First-principles data

Crystal	Space group	Case	Functional	Thermopower at 600 K for hole doping of 10²¹ cm⁻³ within the constant scattering time approximation [uV/K]	Hole transport effective mass at 600 K and a carrier density of 10²¹ cm⁻³ [mₑ]	Fermi surface complexity factor at a hole concentration of 10²¹ cm⁻³ and 600 K	p-type power factor maximised over carrier concentration at 600 K for a 10 fs scattering time [μW/(cm K²)]	p-type PF_max (best axis, 600 K, τ = 10 fs) [μW/(cm K²)]	Thermoelectric power factor (PF) anisotropy ratio, best/worst axis, with hole doping optimised for the best axis (T = 600 K)
Ba2SrPbTe4	Pmma	temperature: 600, bands: hse06, doping: 21	Boltzmann transport at a constant relaxation time (r2SCAN's bands fitted to HSE06's, with spin-orbit coupling)	133	1.05	3.8	50.5	105.2	6.0
K<sub>3</sub>SbTe<sub>3</sub>	P2<sub>1</sub>3, #198	temperature: 600, bands: hse06, doping: 21	Boltzmann transport at a constant relaxation time (r2SCAN's bands fitted to HSE06's, with spin-orbit coupling)	120	7.56	0.2	7.0	7.0	1.0